fluorinated bixbyite In2O3(111) slab with 3.4 bridge-site F atoms per nm² of surface, surface In atom (bonded to 4 O, and to F of the adsorbate; 1.2 Å below the adsorbate-free surface's top heavy atom) beside reacted MoF6 (split into F5MoO (with O from the slab, on In) and F (on In)), coverage 0.56 × 10¹⁴ cm⁻² by HSE06 ΔSCF on r2SCAN+rVV10 geometries (remark: its lab check passed, but had no case like this; other products may be lower) -> core-level In 3d5/2 binding-energy shift (relative to the substrate's own line) 0.46 eV
Cu(100) (clean surface), In atom (in CH3In; bonded to C, and to 4 Cu of the surface) of reacted InMe3 (split into CH3In (on Cu) and 2 × CH3 (on Cu)), coverage 0.99 × 10¹⁴ cm⁻² by RPBE ΔSCF on r2SCAN+rVV10 geometries (remark: not checked against measurements; other products may be lower) -> core-level In 3d5/2 binding-energy shift (relative to In bonded to 3 C in gaseous InMe3, after adding the adsorbate-free surface's work function) -1.86 eV
Ge(100)-(2×1), with one SH and one H on each dimer, and every SH on the same side of the row, In atom (in C2H6In; bonded to 2 C, and to 2 S of the surface) of the adsorbed product of the step S-H* + InMe3 → S-InMe2* + CH4, coverage 0.78 per nm² by HSE06 ΔSCF on r2SCAN+rVV10 geometries (remark: not checked against measurements; the product may have lower forms) -> core-level In 3d5/2 binding-energy shift (relative to In bonded to 3 C in gaseous InMe3) -1.17 eV
AlN(0001) with 0.75 F per top-layer Al atom, In atom (bonded to 2 C, and to F of the surface) of intact adsorbed InMe3, coverage 1.00 × 10¹⁴ cm⁻² by PBEsol ΔSCF on r2SCAN+rVV10 geometries (remark: not checked against measurements; the slab has an unscreened polarization field; partly dissociated, with a bond stretched by over 18%; at best metastable, as a reacted form is lower; a bond of the surface opens) -> core-level In 3d5/2 binding-energy shift (relative to In bonded to 3 C in gaseous InMe3) 1.61 eV